First-principles data

- SrCrO4 (P21/c), neutral O vacancy, site 4e at 0.33 0.6 0.02, O-rich: r2SCAN defect formation energy 3.1 eV
- α-V3S, neutral vacancy on the S sublattice, S-rich: r2SCAN defect formation energy 4.2 eV
- FeB-type ZrGe, neutral vacancy on the Zr sublattice, Zr-rich: r2SCAN defect formation energy 3.2 eV
- YSc2Ru (P4/mmm), neutral Ru vacancy, Ru-rich: r2SCAN defect formation energy 2.1 eV
- ScFeB4 (Pbam), neutral Sc vacancy, Sc-rich: r2SCAN defect formation energy 5.0 eV
- orthorhombic FePd2Se2 (iron palladium selenide) (Ibam), neutral vacancy on the Pd sublattice, Pd-rich: r2SCAN defect formation energy 0.2 eV
- cubic quadruple perovskite SrMn7O12, neutral vacancy on the O sublattice, O-rich: r²SCAN+U defect formation energy 3.2 eV
- orthorhombic ordered NiGe0.5Si0.5 (Pmn21), neutral vacancy on the Si sublattice, Si-rich: r2SCAN defect formation energy 1.8 eV
- orthorhombic PdS2 (Pbca), neutral vacancy on the S sublattice, S-rich: r²SCAN+rVV10 defect formation energy 2.1 eV
- monoclinic LiMnSc4S8 (lithium manganese scandium sulfide) (Cm), neutral vacancy on the Li sublattice, Li-rich: r2SCAN defect formation energy 3.2 eV
- A15 Nb3Pt, neutral vacancy on the Nb sublattice, Nb-rich: r2SCAN defect formation energy 2.3 eV
- tetragonal Sr2Ti2Sb2OF2 (I4/mmm), neutral vacancy on the Ti sublattice, Ti-rich: r2SCAN defect formation energy 2.4 eV